Simulation summary

According to MS-B86bl, the (100) facet of BaCu2Sb2 [P4/nmm] (t_film = 9.3 Å) has a work function of 3.65 eV.

At the DFT-r2SCAN level, the (100) facet of Co3PtNi2 [C2/m] (t_film = 11.4 Å) shows a work function of 4.43 eV.

According to DFT-PBEsol, the (110) facet of Sc2Ag3 [I4/mmm] (t_film = 7.4 Å) has a work function of 3.95 eV.

At the r²SCAN+SOC level, the (11-20) facet of Ti4AuInC2 [P-6m2] (t_film = 7.7 Å) shows a work function of 3.53 eV.

At the DFT-HSE06 level, the (10-10) surface of BaCu2Al [R-3m] (6.2 Å film) shows a work function of 2.95 eV.

According to DFT-PBEsol, the (010) facet of La6GeSe5 [C2/m] (t_film = 12.8 Å) has a work function of 2.58 eV.

At the DFT-r2SCAN level, the (100) facet of HfRu2Si2 [I4/mmm] (t_film = 6.1 Å) shows a work function of 4.66 eV.

According to DFT-HSE06, the (10-10) facet of ruthenium monoboride [P6_3/mmc] (t_film = 9.8 Å) has a work function of 5.09 eV.

According to BLYP, the (11-20) surface of Ru2CoNi2Al3 [R3m] (8.2 Å film) has a work function of 4.18 eV.

According to HSE12+SOC, a (100) thin film of SrMgAg (≈9-Å-thick layer with the outermost Ag substituted by Cd, indices in the ordered crystal's lattice basis) has a work function of 3.03 eV.

According to DFT-r2SCAN, the (001) facet of ZrTa8Nb2 [C2/m] (t_film = 21.4 Å) has a work function of 3.78 eV.

At the rVV10+SOC level, the (001) facet of MnGaGe [I4/mmm] (t_film = 5.7 Å) shows a work function of 4.84 eV.

At the DFT-PBEsol level, a (11-20) film of Zr3O (about 11 Å thick, with Sn for the outermost Zr) shows a work function of 4.55 eV.

According to DFT-HSE06, the (100) surface of CaLaZn [I4mm] (3.6 Å film) has a work function of 2.80 eV.

According to DFT-PBEsol, a (100) film of LaAu3Al3 (about 9 Å thick (on the ordered crystal's own axes), with Ga for the outermost Al) has a work function of 4.08 eV.

At the DFT-r2SCAN level, the (110) surface of GaAlGe [F-43m] (8.8 Å film) (remark: doubtful) shows a work function of 4.43 eV.

At the HSEsol level, the (10-10) facet of V2W [P-3m1] (t_film = 3.7 Å) shows a work function of 4.34 eV.

At the r²SCAN+SOC level, the (001) facet of Ta5Nb2 [I4/mmm] (t_film = 11.5 Å) shows a work function of 3.64 eV.

According to TM, the (11-20) facet of ordered ZnW0.5Mo0.5N2 [P-6m2] (t_film = 5.8 Å) has a work function of 4.00 eV.

At the DFT-r2SCAN level, the (010) facet of Ca3Pd2Au [Cmmm] (t_film = 14.8 Å) shows a work function of 2.73 eV.

At the r²SCAN+D3(BJ) level, the (001) facet of Mg5TiIr6 [Immm] (t_film = 6.5 Å) shows a work function of 4.37 eV.

At the DFT (LDA) level, Pb_Sn in a sheet of Hf2SnSe6 (site fraction 1/4) shows a work function of 6.18 eV.

At the rev-vdW-DF2 level, a two-dimensional structure of Zr3NbS8 [R-3m] (layer count 2) shows a work function of 5.77 eV.

At the rMS-RPBEl level, a (100) film of TaVMo (about 8 Å thick (on the ordered crystal's own axes), with Cr for the outermost V) shows a work function of 3.53 eV.